Calculated properties

the reaction PtCl2(CO)2* → PtCl2(CO)* + CO* on Si-terminated PtSi(011) (axes b < a < c) precovered with 3.8 N(CH3)2 per nm², 1.58 nm² cell; rev-vdW-DF2 (remark: this method missed its lab check on clean surfaces' barriers; any barrier to entering the layer is left out; DFT didn't follow the whole path); energy of the activated complex relative to the reactant in the gas phase: -0.44 eV
uncovered (111) face of gold, Cl atom (in Cl4Mo; bonded to Mo; Cl-Mo 2.25 Å) of the adsorbed product of the step MoCl5 → MoCl4* + Cl*, 0.86 nm⁻² coverage; PBEsol ΔSCF on r²SCAN+rVV10 geometries (remark: not checked against measurements; the real surface's full reconstruction is left out; the product may have lower forms); BE(Cl 2p3/2) + Φ(adsorbate-free surface) − BE(Cl 2p3/2, Cl bonded to H in HCl gas): -4.26 eV
layered hexagonal AlN alloyed with Zn and Zr (8.33% and 8.33% of the cation sublattice, respectively), flat layers imposed, in-plane lattice fixed to that of wurtzite (0001) at +3% biaxial strain, one Al40Zn4Zr4N48 special quasirandom structure; r²SCAN+rVV10 (remark: not checked against measurements); lattice parameter a: 3.260 angstrom; c: 4.380 angstrom
C2H5 on the (110) surface of molybdenum precovered with 10.7 fluorine atoms per nm², surface cell area 1.12 nm²; rev-vdW-DF2 (remark: the layer rearranges into a higher form than its reference, and a lower one may exist; the layer has a lower arrangement that the search missed); minimum adsorbate–surface C–Mo distance: 2.29 angstrom; minimum adsorbate–surface H–Mo distance: 2.01 angstrom; max. C-H bond length (adsorbate): 1.16 angstrom; carbon–carbon bond length in the adsorbate: 1.51 angstrom
beta-trisilicon tetranitride, C–Ti complex (C_Si–Ti_Si), charge -3, spin 1/2, about C1 symmetry, nucleus: Ti with 4 N at 1.91 to 2.07 Å, part of the defect and with the most spin; r²SCAN on HSE06 geometries (remark: not checked against measurements; the sign means little, as η is near 1); e²qQ/h of ⁴⁷Ti: 32.7 MHz
Sn-substituted BP (F-43m, B-site dopant fraction 6.25%, dopant concentration 2.7×10²¹ cm⁻³), regularly spaced neutral dopants, constrained to the pristine r2SCAN cell, no SO coupling; TASK on r²SCAN geometries (remark: not checked against measurements); free electrons per dopant: 1
N-decorated V_O near the interface between the (100) face of orthorhombic HfO2 and amorphous SiO2, in orthorhombic HfO2, 0.7 Å from interface 1; HSE (remark: one site in one model; a metastable level; the defect moves or rebonds away from this site; a nearby site is lower; a lower state of another sort isn't counted; includes a wider rearrangement of the stack; its depth differs with its charge; this method missed its lab check); defect charge transition energy (+5/+4) above the valence band edge of orthorhombic HfO2: 2.17 eV
Ce-substituted Pca2₁ HfO2, 12.5% of cation sites, in-plane lattice fixed to the polar phase's (001) plane at -2% biaxial strain, most stable orientation of this phase, one Hf28Ce4O64 special quasirandom structure; r²SCAN+rVV10 (remark: not checked against measurements); shortest lattice parameter of the pseudocubic cell: 4.971 angstrom; second-longest pseudocubic lattice parameter: 5.167 angstrom; longest pseudocubic lattice parameter: 5.296 angstrom
single Cl-for-O substitution in a low-density model of amorphous InGaZnO4 at 5.53 g/cm³, host O site with Zn/In/In/Zn neighbours originally at 2.07/2.09/2.15/2.17 Å; DD-PBE0 (remark: a learned potential made the glass; not checked against measurements; one site in one model; one of its charges may have a lower form; includes a lasting rearrangement of the glass); (+/−) thermodynamic transition level below the conduction band edge: -0.03 eV
beta-gallia, Be–Fe complex (Be_Ga–Fe_Ga), charge -1, spin 5/2, on the Ga site with 4 O at a mean 1.84 Å and the Ga site with 6 O at a mean 2.00 Å, about C1 symmetry, nucleus: Fe with 6 O at 1.91 to 2.26 Å, part of the defect and with the most spin; r²SCAN on HSE06 geometries (remark: transition-metal guests' couplings missed their lab check; the orbital term is left out, and may be large); A_iso(⁵⁷Fe): -16.3 MHz; iron-57 axial hyperfine constant (A∥ − A_iso)/2: 0.15 MHz
reaction Ti(Cp)* → Ti* + (Cp)* on Si/Ti-terminated Ti5Si3(0001); harmonic transition-state theory on r²SCAN+rVV10//rev-vdW-DF2 (remark: the same calculation in rev-vdW-DF2 missed its lab check on barriers; run without spin, with rev-vdW-DF2's change with spin added); log10 k_fwd (s⁻¹) at 200 °C: -2.5; log10 k_fwd (s⁻¹) at 300 °C: 0.1; log10 k_fwd (s⁻¹) at 400 °C: 1.9
amorphous In-Ga-Zn oxide (In:Ga:Zn = 1:1:4), O atom (bonded to 1 In, 2 Ga and 1 Zn; 3.77 Å from the defect) at an O vacancy (charge +2; the missing O was bonded to 4 Zn; nearest metals Zn at 1.9 Å, Zn at 2.0 Å, Zn at 2.2 Å, Zn at 2.5 Å and Zn at 3.4 Å); r²SCAN (remark: such values missed their lab check; a learned potential made the glass; includes a lasting rearrangement of the glass); ¹⁷O quadrupole coupling C_Q (eQV_zz/h): 4.07 MHz; quadrupolar asymmetry: 0.55
a-SiO2-coated a-InGaZnO4, O atom (bonded to 2 Si at 1.63 to 1.66 Å with an angle of 131°; 1.5 Å from the defect's centre; 5.4 Å into the amorphous SiO2 from the interface) at interstitial H (charge +1; 4.1 Å into the amorphous SiO2 from the interface) in a stack; PBEsol ΔSCF on HSE06 geometries (remark: atoms' shifts narrowly missed their lab check; one small model of the interface; includes this model's interface dipole); O 1s core-level shift with respect to the mean binding energy in the interior of a-InGaZnO4 without the defect: 2.96 eV; O 1s initial-state shift with respect to the average binding energy in the interior of the amorphous InGaZnO4 without the defect: 1.16 eV; core-hole relaxation contribution to the O 1s chemical shift vs. the defect-free a-InGaZnO4 interior average: 1.80 eV
gas-phase Ru(CH3)F4···Al(CH3)3 adduct formed prior to ligand exchange to Ru(CH3)2F3 and Al(CH3)2F, quartet PES; ωB97X-D3(BJ); r_Al–F (bond formed during the reaction): 1.74 angstrom; MBO(Al–F) for the bond formed during the reaction: 0.73
CaO:Be (rock salt, 4 Be_Ca in 16 f.u.), one quasi-random structure, cell and atomic positions fully optimized; LDA (remark: not checked against measurements); energy ΔE relative to a phase-separated mixture of 0.75 CaO (B1) and 0.25 BeO (B4): 313.6 meV per formula unit
(101)-oriented alpha-cristobalite SiO2 with 4.9 Q3 Si-OH surface sites per nm², band of the scissor of CH2 bonded to C and N (mixed with the antisymmetric deformation of CH3 bonded to C; 2 modes per cell) at the reacting site after the step O-H* + SiMe3(NEt2) → O-SiMe2(NEt2)* + CH4, cell area 1.6 nm²; r²SCAN+rVV10 (remark: such values missed their lab check in r2SCAN+rVV10; the product may have lower forms); minimum harmonic wavenumber among the band's modes: 1501 1/cm; highest harmonic frequency in the band: 1509 1/cm
ordered ZnSe0.25S0.75 (P-43m, no. 215), Rh dopant on a Zn site, ordered alloy; DD-RSH-CAM (remark: less sure for a partly filled d or f shell); (+/0) thermodynamic transition level above the valence band edge: 0.56 eV; (+/0) thermodynamic transition level below the conduction band edge: 3.15 eV; (0/−) thermodynamic transition level above the valence band edge: 2.62 eV; (0/−) thermodynamic transition level below the conduction band edge: 1.09 eV
NH2/H-terminated Si(100)-(2×1) (one of each per dimer, all NH2 on the same side of the dimer row), C atom (bonded to 3 H and C; one of 2 alike) of intact adsorbed AlMe2(OiPr), 0.85 nm⁻² coverage; HSE06 ΔSCF on r²SCAN+rVV10 geometries (remark: its lab check passed, but had no case like this); binding energy Eb of the carbon 1s level with respect to the vacuum level of the surface without adsorbates (calibrated to one measured line): 288.80 eV
amorphous In-Ga-Zn oxide (In:Ga:Zn = 3:1:2), Zn atom (neighbours O at 1.91, 1.91 and 2.01 Å; H at 1.70 Å; nearest metal In at 2.97 Å; 1.7 Å from the defect) at interstitial H (charge -1; as H on metal; nearest metals Zn at 1.7 Å, In at 1.9 Å, In at 2.2 Å, In at 2.8 Å and In at 3.2 Å); HSE06 on r²SCAN geometries (remark: such values missed their lab check; a learned potential made the glass; usually not the lowest form at this charge); ⁶⁷Zn NMR quadrupolar coupling parameter C_Q: 24.6 MHz; quadrupolar asymmetry: 0.68
near-interfacial O_i defect in a SiO2/Si3N4 stack, on the a-SiO2 side, 3.0 Å from interface 1, bonds to Si: 2 at charge 0, 2 at charge -2; TASK (remark: one site in one model; shallow levels aren't counted; the defect moves or rebonds away from this site; its depth differs with its charge); stable charge state at the VBM of amorphous Si3N4: 0.00 e; q(EF = E_CBM), a-Si3N4: -2 e
tetragonal P42/nmc ZrO2 in which N replaces 3.12% and F replaces 3.12% of the anions, Zr32O60N2F2 supercell, zero stress; HSE06 on r²SCAN+rVV10 geometries (remark: not checked against measurements); calculated bandgap (counting any defect levels): 5.1 eV
N2H4/Ni(111), clean surface, molecular adsorbate, areal density 1.20 nm⁻²; r²SCAN+rVV10; deformation energy of the surface: 0.14 eV; E(adsorbate in adsorbed geometry) − E(relaxed free adsorbate): 0.26 eV; interaction energy between the deformed adsorbate and the deformed surface: -1.86 eV; nonlocal correlation contribution to the adsorption energy (dispersion): -0.30 eV; change in zero-point energy upon adsorption: 0.07 eV; ω_max of the adsorbate (harmonic): 3472 1/cm
homogeneous gas reaction in which MoO2F2 and TiCl4 swap ligands to yield MoO2ClF and TiCl3F; CCSD(T)//ωB97X-D3(BJ) (remark: not checked against measurements); molar reaction enthalpy ΔrH at T = 298 K: -22.7 kJ/mol
rearranged fluorinated (0001) surface of hexagonal La2O3, with F, after uptake of 6.7 HF per nm², reaction HF(g) → HF(surface, split or whole), 1.20 nm² surface cell; r²SCAN+rVV10 (remark: not checked against measurements; a rebuilt layer, which a real surface needn't reach); mean energy of reaction for building up this coverage from zero: -1.75 eV; average reaction energy from 5.0 per nm² to this coverage: -1.66 eV
bare amorphous Al2O3 substrate, Ru atom (bonded to 10 C, and to Al of the surface) of intact adsorbed RuCp2, 0.90 nm⁻² coverage; r²SCAN on r²SCAN+rVV10 geometries (remark: one small patch, and a learned potential made the glass; a bond of the surface opens); Bader atomic charge q(Ru) in the electronic ground state: 0.36 e; Ru Bader charge (core-hole state, incl. hole charge): 0.18 e; core-hole-induced increase in the adsorbate's Bader electron count (overestimates CT): 0.12
decomposition of WOF4* to WOF3* + F* over silicon-terminated tetragonal WSi2(112) with preadsorbed oxygen (12.1 atoms/nm²), surface cell area 1.24 nm²; r²SCAN+rVV10//rev-vdW-DF2 (remark: the same calculation in rev-vdW-DF2 missed its lab check on clean surfaces' barriers; the barrier may be too high, as the path starts above the reactants' lowest state; the surface itself rearranges; the layer rearranges into a higher form than its reference, and a lower one may exist; may include a further rebuilding of the surface; DFT didn't follow the whole path; an earlier saddle may be higher); energy of the activated complex relative to the reactant in the gas phase: -0.71 eV
4H-SiC with SiO2 films on its polar faces (model 4), C atom (bonded to 1 C at 1.65 Å and 3 Si at 1.91 to 1.94 Å; 1.3 Å from the defect's centre; 1.3 Å into the 4H-SiC from the interface at the Si face (0001) of 4H-SiC) at a regular C-C bond with added O (charge 0; 0.5 Å into the 4H-SiC from the interface at the Si face (0001) of 4H-SiC) in a stack; PBEsol ΔSCF on HSE06 geometries (remark: atoms' shifts narrowly missed their lab check; one small model of the interface; a bond of the stack has broken; the named bond stays whole, and another breaks); C 1s core-level shift relative to the mean binding energy inside defect-free 4H-SiC: 0.63 eV; C 1s initial-state shift with respect to the average binding energy in the interior of the 4H-SiC without the defect: 0.55 eV; final-state (FS) part of the carbon 1s photoemission line shift from the interior average of the 4H-SiC in the absence of the defect: 0.08 eV
Pb-substituted InAs (F-43m, In-site dopant fraction 6.25%, dopant concentration 1.1×10²¹ cm⁻³), neutral dopant in a periodic supercell, lattice parameters fixed at undoped r2SCAN+rVV10 values, -43m site symmetry; r²SCAN (remark: not checked against measurements); mean radius R1 of the first coordination shell of Pb: 2.768 angstrom; displacement Δr of Pb relative to the host lattice site: 0.00 angstrom; ⟨dNN⟩ of the replaced atom in the pure host: 2.634 angstrom
MgO (Fm-3m), Ga on Mg's site next to a vacancy of Mg, charge -1; r²SCAN; net Bader charge of one magnesium atom located 4.3 Å from the centre of the defect: 1.67 e; average net Bader charge of 2 magnesium atoms at a distance of 4.5 Å from the defect centre: 1.67 e; average net Bader charge of 2 magnesium atoms at a distance of 5.3 Å from the defect centre: 1.67 e
zinc-blende gallium(III) arsenide, Pt dopant on a Ga site, charge -2, spin 1/2, about Cs symmetry, nucleus: As with 3 Ga at 2.40 to 2.43 Å and 1 Pt at 2.41 Å, 2.41 Å from the atom with the most spin, mean of 2 alike; HSE; eQV_zz/h at the ⁷⁵As nucleus: -67.5 MHz; η_EFG: 0.20; spin density integrated over the atom's Voronoi cell: 0.042 electrons; net s-electron spin within the atom's projector augmented-wave sphere: 0.002 electrons; p-projected spin magnetization within the atom's PAW sphere: 0.014 electrons; d contribution to the site's PAW-sphere spin magnetisation: 0.002 electrons
water-induced Ge–O bond scission in the SiGe-oxide model cluster Ge(OH)F2-OSiH3 in aqueous media, associative mechanism in pure water, 3 extra explicit H2O, alternative to the lowest-energy path found; LC-ωPBE-D3(BJ)/SMD//B3LYP-D4 (remark: this method missed its lab check; rough, as a constrained structure stands in for a saddle); Gibbs free energy of activation ΔG‡ at 25 °C for the greatest climb from the reactants or any previously reached minimum: 31.8 kJ/mol
CH3CH–H bond-breaking step C2H5* → CH3CH* + H* on Al-terminated D023-ZrAl3(110); RPBE//rev-vdW-DF2; activation barrier relative to the adsorbed reactant: 1.38 eV